SCAN run on BaPbAl4Se4Te4 (space group C222) finished: strong-absorption edge at α = 10 × 10⁴ cm⁻¹ = 2.743 eV, reflectance R at λ = 589 nm = 25.97 %, RI at 589 nm = 3.078, extinction coefficient at 589 nm = 0.000, RI at 193 nm = 1.817, extinction coefficient at 193 nm = 2.052
r²SCAN run on orthorhombic MgAsP (space group C222), [001], [010] shear strain component = +0.75% finished: strong-absorption edge at α = 10 × 10⁴ cm⁻¹ = 2.365 eV, reflectance R at λ = 589 nm = 33.10 %, RI at 589 nm = 3.702, extinction coefficient at 589 nm = 0.160, RI at 193 nm = 1.587, extinction coefficient at 193 nm = 2.549
LAK run on rhombohedral RaPtCl6 (space group R-3m), under biaxial strain of +0.75% in the (0001) plane finished: strong-absorption edge at α = 10 × 10⁴ cm⁻¹ = 2.931 eV, reflectance R at λ = 589 nm = 14.96 %, RI at 589 nm = 2.262, extinction coefficient at 589 nm = 0.001, RI at 193 nm = 1.347, extinction coefficient at 193 nm = 0.541
HSE run on tetragonal GaAl4N2P3 (space group I-4m2) finished: strong-absorption edge at α = 10 × 10⁴ cm⁻¹ = 3.632 eV, reflectance R at λ = 589 nm = 23.57 %, RI at 589 nm = 2.877, extinction coefficient at 589 nm = 0.161, RI at 193 nm = 2.740, extinction coefficient at 193 nm = 2.548
BEEF-vdW run on orthorhombic BeCd3TeS3 (space group Amm2), lattice fixed to that of BeHg3TeS3 finished: strong-absorption edge at α = 10 × 10⁴ cm⁻¹ = 2.584 eV, reflectance R at λ = 589 nm = 23.58 %, RI at 589 nm = 2.861, extinction coefficient at 589 nm = 0.262, RI at 193 nm = 1.897, extinction coefficient at 193 nm = 1.791
GGA-PBEsol run on tetragonal Li2TlAsS4 (space group I-42m), under biaxial strain of +1% in the (100) plane finished: strong-absorption edge at α = 10 × 10⁴ cm⁻¹ = 2.621 eV, reflectance R at λ = 589 nm = 25.50 %, RI at 589 nm = 3.017, extinction coefficient at 589 nm = 0.250, RI at 193 nm = 1.679, extinction coefficient at 193 nm = 2.031
TASK run on AlSe (space group Pnnm) finished: strong-absorption edge at α = 10 × 10⁴ cm⁻¹ = 3.475 eV, reflectance R at λ = 589 nm = 17.22 %, RI at 589 nm = 2.419, extinction coefficient at 589 nm = 0.000, RI at 193 nm = 2.662, extinction coefficient at 193 nm = 1.514
r2SCAN-L run on monoclinic InGaB2As4 (space group Cm) finished: strong-absorption edge at α = 10 × 10⁴ cm⁻¹ = 2.097 eV, reflectance R at λ = 589 nm = 38.73 %, RI at 589 nm = 4.239, extinction coefficient at 589 nm = 0.478, RI at 193 nm = 1.361, extinction coefficient at 193 nm = 2.731
HSE run on orthorhombic RbAlS2 (space group Ama2) finished: strong-absorption edge at α = 10 × 10⁴ cm⁻¹ = 5.465 eV, reflectance R at λ = 589 nm = 8.462 %, RI at 589 nm = 1.820, extinction coefficient at 589 nm = 0.000, RI at 193 nm = 2.569, extinction coefficient at 193 nm = 0.416
optB88-vdW run on monoclinic W2AlInO8 (space group Cm) finished: strong-absorption edge at α = 10 × 10⁴ cm⁻¹ = 2.904 eV, reflectance R at λ = 589 nm = 23.78 %, RI at 589 nm = 2.898, extinction coefficient at 589 nm = 0.117, RI at 193 nm = 1.828, extinction coefficient at 193 nm = 0.802
r²SCAN run on triclinic Ga2Al3InN6 (space group P1) finished: strong-absorption edge at α = 10 × 10⁴ cm⁻¹ = 4.096 eV, reflectance R at λ = 589 nm = 15.90 %, RI at 589 nm = 2.326, extinction coefficient at 589 nm = 0.000, RI at 193 nm = 2.944, extinction coefficient at 193 nm = 0.937
MS2 run on CaLa2ZrO6 (space group R-3) finished: strong-absorption edge at α = 10 × 10⁴ cm⁻¹ = 4.977 eV, reflectance R at λ = 589 nm = 13.70 %, RI at 589 nm = 2.175, extinction coefficient at 589 nm = 0.000, RI at 193 nm = 2.397, extinction coefficient at 193 nm = 1.379